We ran PW6B95-D3(BJ)//ωB97X-D3(BJ) on the silylation channel of the gas-phase MoO2I2 + Si2H6 reaction leading to MoO2(SiH3)I + SiH3I (remark: not checked against measurements; DFT didn't confirm the whole path; part of the path wasn't followed, so the barrier may be higher) and found that its transition-state enthalpy at 298 K (relative to the separated reactants, singlet path) is 108.2 kJ/mol.
When the gas-phase ligand-exchange reaction MoO2Cl2 + Al(C2H5)3 → MoO2(C2H5)Cl + Al(C2H5)2Cl is calculated with r²SCAN-D4//ωB97X-D3(BJ) (remark: not checked against measurements; DFT didn't confirm the whole path; part of the path wasn't followed, so the barrier may be higher), the transition-state enthalpy at 298 K (relative to the separated reactants, singlet path) is -52.0 kJ/mol.
When the abstraction CoCl2(g) + SiH3(g) → CoCl(g) + SiH3Cl(g) is calculated with PW6B95-D3(BJ)//ωB97X-D3(BJ) (remark: the same calculation in ωB97M-V missed its lab check on activation energies; the saddle lies below the separated products; part of the path wasn't followed, so the barrier may be higher), the transition-state enthalpy at 298 K (relative to the separated reactants, triplet path) is -135.6 kJ/mol.
We ran ωB97M-V//ωB97X-D3(BJ) (ωB97X-V for some structures) on the gas-phase ligand-exchange reaction WOCl4 + AlH3 → WH(O)Cl3 + AlH2Cl (remark: not checked against measurements) and found that its transition-state enthalpy at 298 K (relative to the separated reactants, singlet path, step 2 of 2) is -81.4 kJ/mol.
We ran PBE0-D3(BJ)//ωB97X-D3(BJ) on the gas-phase protolysis Mo(CH2CHCH2)Cp(CO)2 + HCl → MoCpCl(CO)2 + CH3CHCH2 (remark: the same calculation in ωB97M-V missed its lab check on activation energies) and found that its transition-state enthalpy at 298 K (relative to the separated reactants, singlet path, step 2 of 2) is 88.8 kJ/mol.
When the abstraction RhCl(CO)2(g) + SiCl3(g) → Rh(CO)2(g) + SiCl4(g) is calculated with r²SCAN-D4//ωB97X-D3(BJ) (remark: the same calculation in ωB97M-V missed its lab check on activation energies; the saddle lies below the separated products; part of the path wasn't followed, so the barrier may be higher), the transition-state enthalpy at 298 K (relative to the separated reactants, doublet path) is -90.0 kJ/mol.
When the protonolysis reaction MoO2I2(g) + N2H4(g) → MoO2(NH2NH)I(g) + HI(g) is calculated with PBE0-D3(BJ)//ωB97X-D3(BJ) (remark: the same calculation in ωB97M-V missed its lab check on activation energies), the transition-state enthalpy at 298 K (relative to the separated reactants, singlet path, step 2 of 2) is -11.6 kJ/mol.
We ran r²SCAN-D4//ωB97X-D3(BJ) on the gas-phase ligand-exchange reaction SiF4 + AlH(CH3)2 → SiHF3 + Al(CH3)2F (remark: not checked against measurements) and found that its transition-state enthalpy at 298 K (relative to the separated reactants, singlet path, step 2 of 2) is -29.7 kJ/mol.
When the gas-phase reaction SiCl3(CH2CH2CH3) + Si(NH2)(OSiH3)3 → SiCl2(NH2)(CH2CH2CH3) + SiCl(OSiH3)3 (second reactant: a molecular model of an amino group on oxide; surface modeled: silicon oxynitride) is calculated with PBE0-D3(BJ)//ωB97X-D3(BJ) (remark: not checked against measurements), the transition-state enthalpy at 298 K (relative to the separated reactants, singlet path, step 1 of 2) is 41.6 kJ/mol.
We ran PBE0-D3(BJ)//ωB97X-D3(BJ) on the Cu(acac)2 + AlH3 → CuH(acac) + AlH2(acac) ligand-transfer reaction in the gas phase (acac: acetylacetonate) (remark: not checked against measurements; a far lower saddle may exist) and found that its transition-state enthalpy at 298 K (relative to the separated reactants, doublet path, step 2 of 2) is -117.9 kJ/mol.
When the gas-phase oxidative addition RhCl3 + H2 → RhH2Cl3 is calculated with PW6B95-D3(BJ)//ωB97X-D3(BJ) (remark: the same calculation in ωB97M-V missed its lab check on activation energies; a ground state's spin is unsure; one step's saddle wasn't found in DFT; a far lower saddle may exist), the transition-state enthalpy at 298 K (relative to the separated reactants, singlet path, step 2 of 2) is 12.2 kJ/mol.
We ran PBE0-D3(BJ)//ωB97X-D3(BJ) on the gas-phase ligand exchange Cu(acac)2 + AlH(CH3)2 → CuH(acac) + Al(acac)(CH3)2 (acac: acetylacetonate) (remark: not checked against measurements) and found that its transition-state enthalpy at 298 K (relative to the separated reactants, doublet path, step 1 of 2) is -103.8 kJ/mol.
We ran PBE0-D3(BJ)//ωB97X-D3(BJ) on the silylation channel of the gas-phase Rh(CH2CHCH2)(CO)2 + Si2H6 reaction leading to Rh(SiH3)(CO)2 + SiH3CH2CHCH2 (remark: not checked against measurements) and found that its transition-state enthalpy at 298 K (relative to the separated reactants, singlet path, step 2 of 2) is 15.7 kJ/mol.
We ran PW6B95-D3(BJ)//ωB97X-D3(BJ) on the gas-phase oxidative addition RhCl(CO) + HI → RhHClI(CO) (remark: the same calculation in ωB97M-V missed its lab check on activation energies; part of the path wasn't followed, so the barrier may be higher) and found that its transition-state enthalpy at 298 K (relative to the separated reactants, triplet path) is -20.5 kJ/mol.
When the gas-phase protolysis Rh(CH2CHCH2)(CO)2 + HI → RhI(CO)2 + CH3CHCH2 is calculated with PBE0-D3(BJ)//ωB97X-D3(BJ) (remark: the same calculation in ωB97M-V missed its lab check on activation energies), the transition-state enthalpy at 298 K (relative to the separated reactants, singlet path, step 1 of 2) is 7.4 kJ/mol.
When the gas-phase reaction Zr(N(CH3)2)4 + cyclo[NHSiH2NHSiH2] → Zr(NHSiH2NHSiH2N(CH3)2)(N(CH3)2)3 (second reactant: a molecular model of a silazane ring of two Si; surface modeled: silicon nitride) is calculated with PW6B95-D3(BJ)//ωB97X-D3(BJ) (remark: not checked against measurements; a structure keeps a stray imaginary mode), the transition-state enthalpy at 298 K (relative to the separated reactants, singlet path, step 2 of 2) is -79.5 kJ/mol.
When the oxidative addition reaction Ru(CO)3 + CH3CH2I → Ru(C2H5)I(CO)3 in the gas phase is calculated with PW6B95-D3(BJ)//ωB97X-D3(BJ) (remark: the same calculation in ωB97M-V missed its lab check on activation energies; a lower saddle may exist; part of the path wasn't followed, so the barrier may be higher; backside and radical paths weren't searched), the transition-state enthalpy at 298 K (relative to the separated reactants, singlet path) is -67.6 kJ/mol.
When the gas-phase addition MoOCl4 + BCl3 → Mo(BCl2O)Cl5 is calculated with ωB97M-V//ωB97X-D3(BJ) (remark: not checked against measurements), the transition-state enthalpy at 298 K (relative to the separated reactants, singlet path, step 1 of 2) is 56.9 kJ/mol.
When the gas-phase ligand exchange Nb((CH3)3CN)(N(CH3)2)3 + AlH3 → NbH((CH3)3CN)(N(CH3)2)2 + AlH2(N(CH3)2) is calculated with ωB97M-V//ωB97X-D3(BJ) (remark: not checked against measurements), the transition-state enthalpy at 298 K (relative to the separated reactants, singlet path, step 2 of 2) is -116.0 kJ/mol.
When the gas-phase ligand exchange Ir(acac)(CO)2 + AlCl3 → IrCl(CO)2 + Al(acac)Cl2 (acac: acetylacetonate) is calculated with PBE0-D3(BJ)//ωB97X-D3(BJ) (remark: not checked against measurements), the transition-state enthalpy at 298 K (relative to the separated reactants, singlet path, step 2 of 2) is -125.3 kJ/mol.
When the oxidative addition reaction Co(CO)3 + H2 → CoH2(CO)3 in the gas phase is calculated with CCSD(T)//ωB97X-D3(BJ) (remark: the same calculation in ωB97M-V missed its lab check on activation energies; a large T1 diagnostic; a lower saddle may exist; its basis overbinds saddles with such heavy atoms, so the barrier is probably too low), the transition-state enthalpy at 298 K (relative to the separated reactants, doublet path, step 2 of 2) is 8.6 kJ/mol.
When the gas-phase silylation Pt(CH3)2(CO)2 + SiH4 → Pt(SiH3)(CH3)(CO)2 + CH4 is calculated with PBE0-D3(BJ)//ωB97X-D3(BJ) (remark: not checked against measurements), the transition-state enthalpy at 298 K (relative to the separated reactants, singlet path, step 1 of 2) is 80.8 kJ/mol.
We ran PBE0-D3(BJ)//ωB97X-D3(BJ) on the gas-phase ligand-exchange reaction HfCl4 + SiH2Cl2 → HfHCl3 + SiHCl3 (remark: not checked against measurements; a lower saddle may exist) and found that its transition-state enthalpy at 298 K (relative to the separated reactants, singlet path, step 1 of 2) is 89.6 kJ/mol.
We ran r²SCAN-D4//ωB97X-D3(BJ) on the formation of MoH(BH2O)Cl3 from MoOCl3 and BH3 via gas-phase addition (remark: not checked against measurements; part of the path wasn't followed, so the barrier may be higher) and found that its transition-state enthalpy at 298 K (relative to the separated reactants, doublet path, step 2 of 2) is -24.2 kJ/mol.
When the gas-phase ligand-exchange reaction TiF4 + AlH3 → TiHF3 + AlH2F is calculated with r²SCAN-D4//ωB97X-D3(BJ) (remark: not checked against measurements), the transition-state enthalpy at 298 K (relative to the separated reactants, singlet path, step 2 of 2) is -70.1 kJ/mol.
When the gas-phase ligand-exchange reaction RhCl(CO)2 + AlH(CH3)2 → RhH(CO)2 + Al(CH3)2Cl is calculated with PBE0-D3(BJ)//ωB97X-D3(BJ) (remark: not checked against measurements), the transition-state enthalpy at 298 K (relative to the separated reactants, singlet path, step 2 of 2) is -196.0 kJ/mol.
We ran ωB97M-V//ωB97X-D3(BJ) on the gas-phase ligand exchange Ir(Me-amd)(CO)2 + BH3 → IrH(CO)2 + BH2N(C(CH3)(NCH3))(CH3) (Me-amd: N,N'-dimethylacetamidinate) (remark: not checked against measurements) and found that its transition-state enthalpy at 298 K (relative to the separated reactants, singlet path, step 2 of 2) is -153.8 kJ/mol.
When the gas-phase ligand-exchange reaction MoOF4 + AlH3 → MoH(O)F3 + AlH2F is calculated with ωB97M-V//ωB97X-D3(BJ) (remark: not checked against measurements), the transition-state enthalpy at 298 K (relative to the separated reactants, singlet path, step 2 of 2) is -120.6 kJ/mol.
When the gas-phase ligand-exchange reaction Rh(CH2CHCH2)(CO)2 + Si2H6 → RhH(CO)2 + CH2CHCH2SiH2SiH3 is calculated with r²SCAN-D4//ωB97X-D3(BJ) (remark: not checked against measurements; a lower saddle may exist), the transition-state enthalpy at 298 K (relative to the separated reactants, singlet path, step 1 of 2) is -9.6 kJ/mol.
We ran ωB97M-V//ωB97X-D3(BJ) on the gas-phase ligand exchange Mo(CH2CHCH2)Cp(CO)2 + Al(CH3)3 → Mo(CH2CHCH2)(CH3)(CO)2 + Al(CH3)2Cp (remark: not checked against measurements) and found that its transition-state enthalpy at 298 K (relative to the separated reactants, singlet path, step 1 of 2) is 147.4 kJ/mol.
When the gas-phase reaction HfCp2Cl2 + HOSiH2OSiH2OH → Hf(OSiH2OSiH2OH)CpCl2 + CpH (path: direct proton transfer from the second OH; second reactant: a molecular model of a pair of neighbouring silanols; surface modeled: silica) is calculated with PW6B95-D3(BJ)//ωB97X-D3(BJ) (remark: not checked against measurements; part of the path wasn't followed, so the barrier may be higher; a far lower saddle may exist), the transition-state enthalpy at 298 K (relative to the separated reactants, singlet path, step 1 of 2) is 34.1 kJ/mol.
We ran PW6B95-D3(BJ)//ωB97X-D3(BJ) on the gas-phase silylation Rh(EtCp)(chd) + SiH4 → Rh(SiH3)(chd) + EtCpH (EtCpH: 1-ethylcyclopentadiene, chd: 1,3-cyclohexadiene) (remark: not checked against measurements; part of the path wasn't followed, so the barrier may be higher) and found that its transition-state enthalpy at 298 K (relative to the separated reactants, singlet path, step 1 of 2) is 129.3 kJ/mol.